First-principles data

With hybrid DFT (HSE06), we obtain for a Si dangling bond (backed by three C) near the interface of SiO2 on the polar faces of 4H-SiC (0.8 Å into the 4H-SiC from interface 1, the Si face, (0001), of 4H-SiC against SiO2) (remark: one site in one model; shallow levels aren't counted) a stable charge with the Fermi level at the VBM of 4H-SiC of 1 e and a stable charge with the Fermi level at the CBM of 4H-SiC of -1 e. Calculations on interstitial H near the interface of Al2O3 on 4H-SiC(0001) (2.5 Å into the 4H-SiC from interface 1, the Si face, (0001), of 4H-SiC against Al2O3, bonded to 1 C + 1 Si at charge +1, bonded to 3 Si at charge -1) with TASK (remark: one site in one model; shallow levels aren't counted; its depth differs with its charge) yield a stable charge with the Fermi level at the VBM of 4H-SiC of 1 e and a stable charge with the Fermi level at the CBM of 4H-SiC of -1 e.